Relaxed structures from a DFT study of these cases:
- an In vacancy with added 3 H near the interface of amorphous HfO2 on amorphous In2O3
- an In vacancy near the interface of amorphous HfO2 on amorphous In2O3

They can include metastable forms and reference structures, such as a clean host or a free molecule. Learned potentials proposed many of the starting structures, and made any amorphous part.

A periodic cell (H3Hf40In51O158, charge +3, net moment 1 μB), relaxed in r2SCAN:
252
Lattice="11 0 0 0 11 0 0 0 26.2338" pbc="T T T"
O 10.876 9.465 0.017
Hf 7.717 8.13 0.195
Hf 5.616 5.431 0.337
O 9.526 7.139 0.283
O 5.853 9.457 0.253
O 0.001 4.534 0.438
In 1.861 5.601 0.456
In 9.798 0.194 0.606
O 1.079 0.77 0.568
O 3.918 6.396 0.563
O 7.727 0.871 0.725
O 2.72 3.626 0.987
O 2.719 9.539 1.19
In 0.762 2.804 1.298
In 5.756 0.328 1.387
In 4.379 8.271 1.375
O 3.795 1.218 1.584
O 6.53 7.18 1.662
O 8.646 9.345 1.664
O 9.909 1.941 1.862
In 10.653 8.337 1.892
In 7.95 2.864 2.06
O 5.61 4.563 2.118
O 1.448 7.129 2.07
In 2.137 0.129 2.462
O 6.125 1.991 2.647
In 4.198 3.021 2.694
O 1.083 5.011 2.888
O 8.287 4.712 3.105
O 0.208 10.165 3.066
O 1.401 2.013 3.233
O 5.613 10.137 3.216
In 7.463 9.136 3.325
In 6.518 5.914 3.446
O 4.284 7.496 3.372
In 10.175 5.382 3.678
In 2.484 6.422 3.823
O 10.014 7.488 3.751
In 10.322 1.411 3.883
O 8.291 1.975 4.098
O 3.519 4.482 4.172
O 7.136 7.553 4.54
O 2.658 10.554 4.507
In 6.365 0.932 4.562
O 4.352 1.973 4.635
O 10.476 3.448 4.633
In 1.594 3.616 4.67
In 4.25 9.063 4.818
O 7.892 10.388 4.925
In 0.78 9.546 5.036
O 2.257 8.025 5.233
O 6.462 4.976 5.393
In 8.354 3.59 5.489
O 1.294 5.55 5.62
O 10.731 0.452 5.675
In 8.925 7.524 5.651
In 4.841 3.674 5.802
O 9.326 5.509 5.809
In 3.204 0.852 6.128
O 5.096 10.67 6.142
O 6.718 2.38 6.198
O 1.836 2.56 6.45
O 10.337 8.864 6.49
O 4.641 7.902 6.604
In 8.994 10.564 6.639
In 2.679 6.709 6.951
In 6.041 6.308 7.065
In 10.843 4.914 7.184
O 4.237 5.166 7.214
O 9.636 3.078 7.347
O 7.568 7.851 7.256
O 4.231 2.296 7.435
In 0.338 1.571 7.521
O 1.884 10.88 7.614
In 6.031 1.354 7.851
In 5.699 9.335 7.859
O 7.404 10.737 8.043
O 1.7 5.059 8.19
O 10.12 0.111 8.39
O 1.663 7.734 8.421
In 2.993 3.534 8.531
O 7.292 5.2 8.592
O 10.178 6.338 8.648
In 0.368 9.294 8.58
O 4.74 10.938 8.996
In 8.263 7.142 9.114
O 5.84 7.596 9.095
In 8.644 3.497 9.266
O 1.503 2.119 9.363
In 2.67 0.269 9.603
O 6.67 2.417 9.556
O 10.487 4.391 9.656
O 9.535 8.846 9.656
In 1.209 6.161 9.876
H 5.247 7.458 9.854
In 8.656 10.87 9.968
O 4.047 3.995 10.223
In 6.008 4.519 10.175
O 1.349 9.907 10.464
O 9.351 1.913 10.603
In 5.636 0.825 10.825
O 6.847 10.116 10.89
In 0.326 2.913 11.021
O 2.958 7.01 10.951
H 7.174 8.378 11.064
O 7.759 7.576 11.176
O 3.646 0.942 11.34
O 7.862 4.448 11.264
O 1.57 4.624 11.512
O 0.283 7.095 11.476
O 5.594 5.914 11.671
In 9.685 8.351 11.794
In 1.925 8.504 11.92
In 3.609 5.305 11.973
O 9.146 10.378 12.022
In 8.263 2.758 12.421
H 5.356 8.951 12.421
O 6.711 1.367 12.49
O 0.993 1.647 12.719
In 7.389 6.048 12.728
O 10.2 3.675 12.799
In 0.101 5.518 12.93
In 3.091 2.094 12.955
O 4.378 3.637 13.159
In 7.286 10.452 13.176
In 10.569 0.062 13.296
O 9.307 6.842 13.346
O 5.806 8.9 13.275
O 0.202 9.066 13.309
O 3.107 8.912 13.582
O 9.243 1.605 13.981
O 7.184 3.665 14.217
O 1.448 4.073 14.246
O 3.849 6.033 14.153
O 3.675 0.935 14.567
Hf 0.107 2.681 14.591
O 6.395 6.263 14.565
O 8.659 9.346 14.625
O 0.688 6.541 14.683
Hf 5.293 4.354 14.829
Hf 4.535 7.964 14.779
In 2.255 10.381 14.804
Hf 10.261 7.993 15.048
O 6.896 0.413 15.136
O 0.555 0.567 15.116
Hf 2.3 5.525 15.507
Hf 7.918 2.271 15.576
O 9.671 3.666 15.631
O 1.023 8.86 15.796
O 3.519 3.9 15.931
O 6.101 8.48 15.924
O 3.767 9.744 16.147
Hf 4.909 0.637 16.2
O 5.861 2.624 16.24
O 9.126 6.51 16.177
O 3.236 7.225 16.294
Hf 7.099 6.877 16.489
Hf 8.068 10.146 16.457
O 9.168 0.858 16.552
O 0.887 2.5 16.586
O 5.679 5.366 16.726
O 10.052 9.255 16.808
Hf 9.374 4.752 17.285
Hf 0.102 0.852 17.411
O 1.675 5.095 17.376
O 8.03 3.242 17.454
Hf 2.306 8.573 17.468
O 6.267 10.762 17.467
O 3.636 1.194 17.612
Hf 2.556 3.177 17.659
O 7.876 8.411 17.713
O 1.455 10.422 17.9
Hf 6.236 3.992 18.012
O 7.645 5.637 18.245
O 0.672 7.53 18.165
O 4.391 3.459 18.554
O 10.58 4.485 18.8
Hf 9.955 8.631 18.844
O 8.531 10.397 18.775
O 1.497 1.718 18.946
O 10.078 1.598 19.037
Hf 6.599 9.697 19.111
O 3.197 9.097 19.212
O 5.865 7.858 19.343
Hf 2.935 0.204 19.386
Hf 1.197 5.856 19.38
O 3.131 6.354 19.529
O 2.134 3.939 19.644
O 9.055 7.229 19.894
O 4.99 10.744 19.896
Hf 0.231 2.963 20.143
O 6.137 4.47 20.084
Hf 7.152 6.405 20.222
O 10.5 9.918 20.276
Hf 8.957 0.602 20.427
Hf 4.101 3.671 20.53
Hf 4.048 7.699 20.515
O 7.218 1.797 20.591
O 0.494 7.442 20.666
O 3.672 1.709 20.779
O 7.222 10.232 21.036
O 0.286 4.924 21.197
O 1.935 10.761 21.202
O 9.588 2.491 21.35
O 8.446 5.136 21.275
Hf 5.645 0.776 21.538
O 5.491 6.67 21.495
Hf 7.47 3.487 21.827
Hf 0.855 9.114 21.751
Hf 9.905 6.537 21.854
O 1.103 2.479 21.99
O 3.21 4.729 21.987
O 7.821 7.577 22.004
O 2.797 8.074 22.043
O 5.385 2.847 22.148
O 9.328 0.126 22.379
O 10.026 8.525 22.662
O 4.264 10.921 22.724
Hf 2.472 1.054 22.824
Hf 8.065 9.554 22.882
Hf 1.327 4.438 23.015
O 6.471 4.784 23.186
O 0.668 6.457 23.224
Hf 10.242 1.781 23.286
Hf 6.49 6.8 23.381
O 6.795 0.321 23.502
O 8.224 2.795 23.526
Hf 4.462 4.38 23.611
O 6.175 8.83 23.63
O 0.813 0.582 23.803
O 3.018 2.801 23.817
O 1.181 9.022 23.839
O 9.234 6.265 23.913
O 10.783 3.645 24.025
O 4.565 6.424 23.953
Hf 2.644 7.304 23.997
O 2.51 5.21 24.522
Hf 5.04 10.296 24.518
Hf 10.491 7.85 24.693
O 8.598 9.007 24.804
O 3.138 0.385 24.879
O 9.367 1.129 25.022
O 3.555 8.879 24.95
Hf 7.437 1.774 25.096
In 9.414 4.722 25.334
O 6.889 6.548 25.421
O 5 3.858 25.506
O 5.495 1.109 25.572
O 1.31 7.359 25.632
Hf 1.805 10.032 25.588
In 3.579 2.204 25.862
O 7.831 3.612 26.214

A periodic cell (H3Hf40In51O158, charge +3, net moment 1 μB), relaxed in r2SCAN:
252
Lattice="11 0 0 0 11 0 0 0 26.2338" pbc="T T T"
O 10.877 9.475 0.03
Hf 7.714 8.132 0.223
Hf 5.601 5.456 0.344
O 9.519 7.16 0.312
O 5.842 9.471 0.267
O 10.981 4.539 0.442
In 1.844 5.61 0.504
In 9.789 0.2 0.626
O 1.074 0.786 0.56
O 3.898 6.415 0.564
O 7.725 0.862 0.719
O 2.711 3.639 0.989
O 2.717 9.566 1.199
In 0.751 2.804 1.268
In 5.758 0.339 1.4
In 4.368 8.285 1.387
O 3.798 1.242 1.596
O 6.496 7.198 1.661
O 8.635 9.364 1.686
O 9.892 1.963 1.866
In 10.652 8.378 1.921
In 7.942 2.913 2.046
O 5.61 4.594 2.125
O 1.468 7.204 2.082
In 2.134 0.166 2.465
O 6.135 2.015 2.632
In 4.212 3.053 2.695
O 1.083 5.082 2.866
O 8.285 4.805 2.959
O 0.208 10.217 3.06
O 1.386 2.059 3.213
O 5.628 10.18 3.249
O 4.28 7.546 3.392
In 7.486 9.192 3.376
In 6.532 5.958 3.452
In 10.141 5.428 3.602
In 2.475 6.494 3.849
O 10.025 7.541 3.776
In 10.311 1.5 3.894
O 8.285 2.096 4.108
O 3.534 4.527 4.161
O 2.668 10.62 4.501
In 6.367 0.999 4.568
O 4.375 2.02 4.64
In 1.618 3.664 4.627
O 7.166 7.592 4.567
O 10.499 3.531 4.666
In 4.249 9.119 4.835
O 7.899 10.492 4.936
In 0.782 9.632 5.036
O 2.252 8.109 5.269
O 6.45 5.015 5.396
In 8.333 3.634 5.558
O 1.371 5.617 5.587
O 10.717 0.537 5.669
O 9.264 5.546 5.681
In 8.949 7.571 5.72
In 4.826 3.731 5.817
In 3.21 0.903 6.138
O 6.728 2.407 6.228
O 5.084 10.712 6.187
O 1.847 2.603 6.408
O 10.333 8.973 6.474
O 4.643 7.941 6.598
In 8.979 10.647 6.665
In 10.847 4.996 6.992
In 2.699 6.779 6.993
In 6.049 6.378 7.073
O 4.249 5.219 7.265
O 7.525 7.923 7.312
O 4.234 2.357 7.432
O 9.67 3.208 7.42
In 0.347 1.649 7.508
O 1.874 10.925 7.6
In 6.032 1.395 7.881
In 5.652 9.391 7.91
O 1.646 5.042 8.15
O 7.39 10.766 8.098
O 10.241 6.554 8.238
O 10.116 0.213 8.373
In 2.993 3.589 8.541
O 1.753 7.776 8.517
In 0.394 9.324 8.524
O 7.324 5.28 8.562
In 8.467 7.169 9.049
O 4.71 0.07 9.06
O 5.414 7.711 9.165
O 1.494 2.179 9.348
In 8.72 3.616 9.363
O 6.666 2.533 9.54
In 2.651 0.353 9.613
O 9.597 8.972 9.642
In 0.862 6.121 9.716
H 5.902 7.681 10.006
In 8.683 10.959 9.979
O 10.455 4.489 10.059
In 6.013 4.644 10.085
O 4.118 3.89 10.235
H 3.733 7.333 10.338
O 1.353 9.968 10.414
O 9.33 1.933 10.649
In 5.434 1.278 10.849
O 3.007 7.039 10.92
O 6.736 10.582 10.938
O 7.866 7.448 11.002
In 0.353 2.883 11.074
O 7.764 4.404 11.322
O 3.491 1.111 11.419
O 0.34 7.149 11.417
O 1.638 4.655 11.575
O 5.519 6.004 11.58
In 9.628 8.328 11.738
In 1.881 8.583 11.842
In 3.636 5.21 11.974
O 9.043 10.329 12.037
H 5.532 8.638 12.273
O 6.731 1.306 12.471
In 8.309 2.76 12.468
In 7.372 6.169 12.575
O 0.871 1.545 12.746
In 0.062 5.527 12.818
O 10.223 3.668 12.921
In 2.929 2.198 13.132
O 4.479 3.55 13.129
O 5.893 8.669 13.169
In 7.219 10.341 13.182
O 9.354 6.859 13.33
O 0.228 9.04 13.269
In 10.436 10.958 13.402
O 3.129 8.908 13.473
O 9.214 1.548 14.022
O 3.877 5.987 14.112
O 7.172 3.395 14.242
O 1.64 3.801 14.216
O 6.56 5.991 14.491
O 3.619 0.882 14.59
Hf 0.101 2.616 14.608
O 8.757 9.33 14.617
O 0.698 6.34 14.66
Hf 4.447 7.951 14.739
In 2.185 10.309 14.729
Hf 5.372 4.22 14.81
Hf 10.328 7.885 15.044
O 6.863 0.293 15.108
O 0.519 0.529 15.168
Hf 2.354 5.406 15.47
Hf 7.933 2.142 15.651
O 9.657 3.539 15.701
O 6.128 8.349 15.761
O 1.017 8.829 15.754
O 3.584 3.803 15.935
O 9.135 6.378 16.136
O 3.758 9.652 16.06
Hf 4.882 0.573 16.189
O 5.873 2.501 16.293
O 3.245 7.129 16.26
Hf 7.109 6.733 16.368
Hf 8.037 10.016 16.436
O 9.169 0.697 16.595
O 0.912 2.475 16.609
O 5.697 5.271 16.691
O 9.847 8.919 16.915
Hf 9.363 4.684 17.31
Hf 0.107 0.84 17.436
O 1.754 5.028 17.367
Hf 2.265 8.533 17.352
O 8.026 3.156 17.518
O 6.248 10.664 17.455
O 3.595 1.068 17.612
O 7.755 8.318 17.625
Hf 2.584 3.111 17.664
Hf 6.243 3.931 18.031
O 1.28 10.306 18.005
O 0.732 7.425 18.127
O 7.641 5.586 18.233
O 4.419 3.341 18.574
O 10.617 4.452 18.789
O 8.559 10.259 18.831
O 10.061 1.576 19.042
O 1.501 1.663 18.966
Hf 10.142 8.597 18.992
O 3.186 9.044 19.133
Hf 6.605 9.661 19.133
O 5.871 7.83 19.331
Hf 2.918 0.131 19.408
Hf 1.247 5.804 19.355
O 2.152 3.883 19.641
O 3.174 6.276 19.587
O 9.035 7.253 19.886
O 4.979 10.669 19.93
Hf 0.237 2.933 20.146
O 6.128 4.458 20.091
Hf 7.148 6.387 20.218
Hf 8.958 0.563 20.444
O 10.529 9.966 20.395
Hf 4.108 3.632 20.541
Hf 4.042 7.701 20.497
O 7.216 1.777 20.594
O 0.453 7.499 20.591
O 3.683 1.663 20.79
O 7.214 10.221 21.063
O 0.306 4.931 21.176
O 1.972 10.718 21.234
O 8.459 5.123 21.263
O 9.597 2.471 21.353
O 5.495 6.69 21.491
Hf 5.648 0.748 21.552
Hf 7.474 3.473 21.826
Hf 0.88 9.103 21.813
Hf 9.902 6.535 21.86
O 1.116 2.47 21.991
O 3.217 4.697 21.991
O 7.831 7.555 22.019
O 2.793 8.055 22.042
O 5.39 2.827 22.157
O 9.292 0.135 22.414
O 10.025 8.517 22.687
O 4.268 10.909 22.747
Hf 2.49 1.052 22.834
Hf 8.062 9.545 22.905
Hf 1.336 4.441 23.005
O 6.471 4.785 23.169
O 0.69 6.474 23.173
Hf 10.25 1.773 23.291
Hf 6.478 6.801 23.386
O 6.791 0.312 23.522
O 8.229 2.795 23.526
Hf 4.464 4.373 23.617
O 6.172 8.827 23.642
O 0.818 0.558 23.787
O 3.027 2.794 23.829
O 9.264 6.253 23.924
O 1.184 9.008 23.875
O 10.793 3.642 24.017
O 4.56 6.417 23.956
Hf 2.64 7.291 24.018
O 2.502 5.205 24.519
Hf 5.039 10.293 24.544
Hf 10.48 7.85 24.722
O 8.592 9.009 24.826
O 3.14 0.392 24.893
O 9.385 1.145 25.038
O 3.548 8.876 24.967
Hf 7.441 1.764 25.097
In 9.408 4.693 25.321
O 6.891 6.553 25.424
O 4.998 3.874 25.517
O 5.493 1.119 25.582
O 1.285 7.319 25.634
Hf 1.805 10.048 25.603
In 3.587 2.215 25.874
O 7.822 3.602 26.193

A periodic cell (H3Hf40In51O158, charge +4), relaxed in r2SCAN:
252
Lattice="11 0 0 0 11 0 0 0 26.2338" pbc="T T T"
O 7.793 3.683 0.007
O 10.868 9.515 0
Hf 7.721 8.134 0.225
Hf 5.72 5.406 0.344
O 9.543 7.168 0.269
O 5.833 9.435 0.304
O 10.993 4.572 0.404
In 1.844 5.651 0.473
O 3.983 6.341 0.51
O 1.042 0.857 0.587
In 9.813 0.253 0.66
O 7.72 0.912 0.756
O 2.718 3.665 1.011
O 2.737 9.694 1.122
In 4.205 8.253 1.238
In 5.729 0.324 1.411
In 0.744 2.916 1.414
O 3.782 1.263 1.611
O 6.657 7.069 1.641
O 8.667 9.367 1.672
O 9.885 2.02 1.939
In 10.739 8.306 1.858
O 1.536 7.211 1.991
In 7.909 2.894 2.08
O 5.656 4.544 2.14
In 2.106 0.164 2.466
O 6.112 1.984 2.684
In 4.212 3.054 2.695
O 0.986 4.75 2.93
O 0.203 10.154 3.039
O 1.338 1.956 3.325
O 8.236 4.695 3.287
O 4.326 7.463 3.274
In 7.503 9.194 3.332
O 5.636 10.187 3.302
In 6.38 6.005 3.474
In 10.176 5.4 3.696
In 2.417 6.396 3.66
O 10.015 7.501 3.782
In 10.288 1.483 3.967
O 8.259 1.973 4.147
O 3.521 4.522 4.162
O 2.668 10.538 4.523
In 6.351 0.951 4.597
In 1.604 3.605 4.646
O 7.081 7.633 4.561
O 4.327 1.997 4.667
In 4.246 9.039 4.723
O 10.423 3.503 4.908
In 0.739 9.497 4.969
O 7.87 10.379 5.012
O 2.243 8 5.113
In 8.214 3.708 5.389
O 6.347 5.061 5.435
O 1.272 5.567 5.575
O 10.745 0.445 5.703
In 8.84 7.586 5.67
In 4.782 3.696 5.83
O 9.198 5.585 5.924
In 3.184 0.855 6.124
O 6.692 2.452 6.245
O 5.12 10.746 6.24
O 1.845 2.595 6.463
O 4.598 7.925 6.534
O 10.306 8.87 6.496
In 9.005 10.601 6.678
In 2.618 6.724 6.822
In 10.823 4.808 6.974
In 5.941 6.328 7.142
O 4.113 5.188 7.248
O 7.469 7.848 7.39
In 0.346 1.599 7.524
O 4.203 2.311 7.487
O 9.688 3.072 7.537
O 1.906 10.925 7.656
In 5.995 1.336 7.849
In 5.665 9.343 7.824
O 1.492 4.951 8.226
O 7.424 10.757 8.162
O 1.545 7.671 8.295
O 10.149 0.136 8.407
In 2.936 3.568 8.511
In 0.417 9.35 8.537
O 7.17 5.227 8.665
O 10.082 5.916 8.867
O 4.751 10.966 9.106
In 8.538 3.469 9.25
In 8.291 7.106 9.184
O 5.429 7.71 9.177
O 1.44 2.165 9.394
H 4.512 7.641 9.515
In 2.673 0.36 9.642
O 6.61 2.426 9.578
O 9.585 8.83 9.604
In 1.243 6.212 9.828
O 9.957 4.891 9.954
In 8.731 10.876 9.958
O 3.963 4.119 10.217
In 5.931 4.478 10.211
O 1.406 9.911 10.396
O 9.346 1.999 10.607
O 2.975 7.047 10.832
H 6.512 9.195 10.772
In 5.541 0.92 10.889
H 5.45 6.928 11.046
O 6.741 10.1 11.045
In 0.329 2.825 11.103
O 7.827 7.477 11.147
O 3.572 1.187 11.371
O 1.458 4.635 11.434
O 0.31 7.118 11.442
O 7.593 4.415 11.47
O 5.491 6.136 11.61
In 9.655 8.328 11.767
In 1.942 8.534 11.864
In 3.469 5.326 11.96
O 9.159 10.395 11.962
O 6.778 1.307 12.445
In 8.276 2.757 12.496
In 7.415 6.167 12.718
O 0.945 1.561 12.762
O 10.208 3.679 12.816
In 0.024 5.558 12.885
In 3.017 2.261 13.093
O 4.467 3.759 13.108
In 7.372 10.458 13.228
O 0.291 9.021 13.259
O 9.335 6.902 13.405
O 3.277 9.063 13.383
In 10.49 10.934 13.462
O 6.239 8.668 13.752
O 3.497 6.253 13.901
O 9.278 1.58 14.019
O 1.635 3.879 14.138
O 7.263 3.524 14.308
O 6.238 6.11 14.477
O 3.718 0.964 14.556
Hf 0.152 2.628 14.604
Hf 4.386 7.947 14.636
O 8.969 9.539 14.584
In 2.311 10.389 14.739
O 0.604 6.311 14.772
Hf 5.41 4.158 14.873
O 6.976 0.368 15.133
Hf 10.434 8.006 15.115
O 0.602 0.545 15.174
O 6.449 8.572 15.239
Hf 2.336 5.45 15.465
Hf 8.006 2.169 15.675
O 9.722 3.595 15.674
O 1.242 8.816 15.675
O 3.585 3.85 15.88
O 3.92 9.645 16.012
O 9.059 6.415 16.125
Hf 4.955 0.604 16.203
O 5.914 2.538 16.277
O 3.424 7.101 16.274
Hf 7.114 6.748 16.372
Hf 8.139 10.05 16.481
O 9.254 0.766 16.617
O 0.962 2.502 16.571
O 5.748 5.235 16.693
O 9.864 8.92 16.904
Hf 9.388 4.722 17.294
Hf 0.183 0.854 17.44
O 1.784 5.051 17.362
O 7.208 8.404 17.421
Hf 2.363 8.522 17.351
O 8.085 3.181 17.525
O 6.337 10.848 17.471
O 3.609 1.09 17.567
Hf 2.611 3.135 17.667
O 1.357 10.299 17.974
Hf 6.297 3.934 18.071
O 0.811 7.438 18.072
O 7.649 5.625 18.214
O 4.445 3.368 18.555
O 10.638 4.471 18.763
O 8.561 10.173 18.77
O 1.529 1.687 18.937
O 10.097 1.564 19.041
Hf 10.217 8.628 18.952
O 3.256 9.061 19.133
Hf 6.568 9.695 19.096
Hf 1.269 5.817 19.344
Hf 2.948 0.151 19.41
O 5.859 7.89 19.467
O 2.165 3.896 19.627
O 3.196 6.279 19.562
O 9.016 7.324 19.783
O 4.992 10.765 19.892
Hf 0.24 2.95 20.147
O 6.157 4.477 20.085
Hf 7.16 6.43 20.219
Hf 8.964 0.564 20.424
O 10.55 10.01 20.36
Hf 4.124 3.67 20.537
O 0.46 7.525 20.541
Hf 4.053 7.68 20.526
O 7.23 1.816 20.577
O 3.679 1.706 20.79
O 7.228 10.258 21.022
O 0.313 4.948 21.15
O 8.478 5.154 21.242
O 1.983 10.746 21.216
O 9.595 2.486 21.344
Hf 5.66 0.795 21.541
O 5.483 6.623 21.5
Hf 7.491 3.505 21.83
Hf 9.915 6.56 21.842
Hf 0.886 9.131 21.788
O 1.114 2.489 21.977
O 3.216 4.717 21.976
O 7.827 7.576 21.984
O 2.786 8.092 22.031
O 5.403 2.861 22.141
O 9.296 0.157 22.393
O 10.025 8.544 22.643
O 4.279 10.94 22.731
Hf 2.498 1.091 22.825
Hf 8.056 9.57 22.887
Hf 1.338 4.463 22.995
O 0.705 6.506 23.122
O 6.486 4.802 23.186
Hf 10.238 1.798 23.301
Hf 6.469 6.825 23.367
O 6.796 0.346 23.522
O 8.226 2.818 23.54
Hf 4.465 4.409 23.618
O 6.156 8.859 23.599
O 0.824 0.604 23.806
O 3.02 2.833 23.817
O 1.183 9.059 23.841
O 9.286 6.278 23.885
O 4.549 6.453 23.923
O 10.779 3.675 23.985
Hf 2.633 7.324 23.998
O 2.501 5.236 24.504
Hf 5.034 10.316 24.529
Hf 10.478 7.892 24.69
O 8.579 9.009 24.792
O 3.148 0.44 24.862
O 3.541 8.901 24.977
O 9.366 1.167 25.051
Hf 7.428 1.791 25.113
In 9.415 4.738 25.315
O 6.903 6.578 25.383
O 5.022 3.855 25.497
O 5.495 1.103 25.605
O 1.277 7.349 25.581
Hf 1.766 10.136 25.563
In 3.563 2.246 25.882

A periodic cell (H3Hf40In51O158, charge +4), relaxed in r2SCAN:
252
Lattice="11 0 0 0 11 0 0 0 26.2338" pbc="T T T"
O 7.795 3.694 0.006
O 10.884 9.501 0.007
Hf 7.722 8.144 0.201
Hf 5.706 5.412 0.327
O 9.534 7.157 0.266
O 5.851 9.461 0.277
O 0.001 4.567 0.431
In 1.87 5.63 0.449
O 3.978 6.365 0.507
In 9.811 0.24 0.645
O 1.058 0.826 0.592
O 7.722 0.918 0.752
O 2.721 3.657 1.003
O 2.745 9.625 1.155
In 4.309 8.255 1.289
In 5.732 0.339 1.401
In 0.756 2.884 1.395
O 3.778 1.254 1.599
O 6.587 7.129 1.624
O 8.675 9.368 1.648
O 9.899 1.997 1.922
In 10.721 8.313 1.864
O 1.491 7.144 2.003
In 7.919 2.88 2.065
O 5.638 4.555 2.12
In 2.121 0.144 2.469
O 6.111 1.992 2.677
In 4.209 3.047 2.694
O 1.015 4.774 2.941
O 0.215 10.142 3.053
O 8.231 4.694 3.236
O 5.624 10.167 3.247
O 1.351 1.961 3.305
O 4.322 7.456 3.313
In 7.494 9.197 3.301
In 6.381 6 3.451
In 10.167 5.37 3.663
In 2.432 6.398 3.703
O 10.029 7.469 3.738
In 10.29 1.454 3.954
O 8.266 1.982 4.117
O 3.521 4.514 4.157
O 7.107 7.62 4.509
O 2.671 10.537 4.513
In 6.351 0.939 4.58
O 4.317 1.996 4.649
In 1.615 3.584 4.664
In 4.265 9.046 4.76
O 10.443 3.475 4.855
O 7.916 10.401 4.936
In 0.777 9.521 5.001
O 2.262 7.998 5.149
In 8.221 3.702 5.367
O 6.36 5.052 5.4
O 1.315 5.55 5.594
In 8.886 7.565 5.606
O 10.744 0.442 5.705
In 4.789 3.694 5.818
O 9.243 5.556 5.841
In 3.202 0.842 6.126
O 5.119 10.697 6.141
O 6.692 2.454 6.198
O 1.839 2.563 6.475
O 10.345 8.843 6.48
O 4.616 7.922 6.578
In 9.014 10.556 6.651
In 2.651 6.714 6.866
In 10.84 4.815 6.978
In 5.979 6.325 7.101
O 4.145 5.176 7.247
O 7.543 7.864 7.249
O 4.223 2.295 7.455
In 0.341 1.559 7.554
O 9.728 3.079 7.554
O 1.899 10.871 7.626
In 6.038 1.371 7.836
In 5.712 9.355 7.821
O 7.423 10.765 8.043
O 1.506 4.924 8.246
O 10.14 0.075 8.419
O 1.585 7.634 8.357
In 2.946 3.522 8.517
O 7.224 5.211 8.611
In 0.398 9.285 8.557
O 10.036 5.994 8.74
O 4.761 10.938 8.991
In 8.208 7.15 9.108
O 5.801 7.617 9.075
In 8.602 3.513 9.294
O 1.476 2.093 9.406
In 2.7 0.263 9.602
O 6.658 2.424 9.561
O 9.568 8.768 9.618
H 5.195 7.474 9.823
O 10.039 5.037 9.868
In 1.321 6.152 9.883
In 8.686 10.852 9.966
O 3.987 4.012 10.217
In 5.953 4.495 10.176
O 1.418 9.842 10.406
O 9.392 1.99 10.594
In 5.646 0.81 10.815
O 6.873 10.103 10.865
O 3.011 6.982 10.955
H 7.204 8.436 11.049
In 0.371 2.755 11.127
O 7.759 7.604 11.157
O 3.658 0.951 11.338
O 7.77 4.431 11.324
O 1.502 4.574 11.443
O 0.355 7.093 11.458
O 5.563 5.931 11.644
In 9.732 8.334 11.769
In 1.962 8.506 11.915
In 3.587 5.256 12.006
O 9.193 10.372 11.989
H 5.437 8.85 12.341
O 6.738 1.335 12.47
In 8.259 2.755 12.465
In 7.366 6.115 12.705
O 1.01 1.555 12.801
O 10.211 3.645 12.785
In 0.073 5.506 12.9
In 3.098 2.064 12.99
O 4.414 3.602 13.137
O 5.884 8.797 13.196
In 7.287 10.42 13.152
O 9.314 6.844 13.31
O 0.256 9.014 13.302
O 3.192 8.913 13.527
In 10.407 10.908 13.555
O 9.248 1.602 14.012
O 3.817 6.019 14.098
O 1.502 4.018 14.195
O 7.194 3.595 14.257
O 6.355 6.21 14.538
O 3.686 0.891 14.573
Hf 0.147 2.644 14.598
O 8.827 9.46 14.578
O 0.665 6.44 14.705
Hf 4.553 7.941 14.741
Hf 5.318 4.284 14.837
In 2.262 10.338 14.765
O 6.906 0.363 15.123
Hf 10.359 7.972 15.099
O 0.568 0.543 15.193
Hf 2.325 5.484 15.491
Hf 7.938 2.211 15.618
O 9.692 3.618 15.642
O 6.24 8.485 15.757
O 1.1 8.855 15.755
O 3.539 3.854 15.911
O 9.089 6.457 16.136
O 3.826 9.692 16.107
Hf 4.923 0.602 16.206
O 5.873 2.572 16.26
O 3.321 7.165 16.282
Hf 7.107 6.816 16.457
Hf 8.054 10.069 16.466
O 9.18 0.778 16.58
O 0.919 2.507 16.583
O 5.705 5.307 16.715
O 9.887 9.033 16.887
Hf 9.382 4.725 17.276
Hf 0.119 0.865 17.435
O 1.734 5.069 17.374
Hf 2.321 8.56 17.375
O 8.051 3.206 17.477
O 6.287 10.763 17.486
O 3.61 1.13 17.602
Hf 2.58 3.149 17.665
O 7.666 8.381 17.703
Hf 6.261 3.959 18.034
O 1.339 10.353 17.981
O 0.739 7.473 18.105
O 7.658 5.617 18.242
O 4.417 3.408 18.554
O 10.607 4.486 18.778
O 8.568 10.313 18.812
O 1.498 1.708 18.949
Hf 10.134 8.645 18.948
O 10.066 1.615 19.043
Hf 6.61 9.702 19.14
O 3.197 9.087 19.16
Hf 1.235 5.844 19.348
Hf 2.926 0.179 19.399
O 5.851 7.871 19.366
O 2.146 3.921 19.638
O 3.165 6.314 19.555
O 9.052 7.286 19.864
O 4.979 10.729 19.919
Hf 0.231 2.974 20.144
O 6.139 4.488 20.083
Hf 7.165 6.422 20.205
Hf 8.961 0.61 20.441
O 10.537 10.003 20.358
Hf 4.109 3.682 20.527
Hf 4.034 7.72 20.493
O 7.218 1.822 20.588
O 0.466 7.53 20.576
O 3.683 1.714 20.778
O 7.221 10.271 21.057
O 0.301 4.966 21.171
O 1.967 10.773 21.226
O 8.46 5.164 21.259
O 9.589 2.516 21.36
Hf 5.64 0.801 21.538
O 5.496 6.699 21.474
Hf 7.479 3.513 21.829
Hf 9.909 6.573 21.839
Hf 0.88 9.145 21.781
O 1.107 2.505 21.988
O 3.214 4.74 21.976
O 7.828 7.602 21.997
O 2.796 8.107 22.029
O 5.388 2.872 22.149
O 9.308 0.173 22.409
O 10.03 8.558 22.658
O 4.274 10.956 22.743
Hf 2.483 1.094 22.831
Hf 8.066 9.588 22.897
Hf 1.338 4.467 22.998
O 0.716 6.519 23.145
O 6.472 4.825 23.163
Hf 10.241 1.82 23.308
Hf 6.472 6.844 23.359
O 6.8 0.356 23.538
O 8.217 2.837 23.544
Hf 4.463 4.411 23.603
O 6.172 8.87 23.626
O 0.818 0.62 23.818
O 3.014 2.841 23.816
O 1.191 9.067 23.847
O 9.294 6.291 23.895
O 4.551 6.463 23.902
O 10.784 3.695 24.009
Hf 2.648 7.338 23.986
O 2.509 5.243 24.507
Hf 5.042 10.33 24.532
Hf 10.484 7.903 24.689
O 8.6 9.035 24.805
O 3.144 0.438 24.878
O 3.549 8.909 24.967
O 9.369 1.185 25.057
Hf 7.43 1.802 25.107
In 9.419 4.763 25.338
O 6.911 6.575 25.377
O 5.018 3.866 25.485
O 5.492 1.128 25.602
O 1.285 7.347 25.591
Hf 1.793 10.111 25.58
In 3.571 2.248 25.872
